Formula  System  Functional  Remark  Core-level C 1s binding-energy shift (relative to C bonded to 2 O in gaseous CO2) [eV]
amorphous SiO2 surface at a coverage of 4.1 OH per nm²  C atom (in CO2; bonded to 2 O, and to O of the surface) of reacted CO2 (inserted into a surface Si-O bond), coverage 0.69 per nm²  HSE06 ΔSCF on r²SCAN+rVV10 geometries  not checked against measurements; one small patch, and a learned potential made the glass; the surface is metastable, as it has a lower form; other products may be lower; less sure, as electrons probably drifted into a level that the hole pulls down  -0.90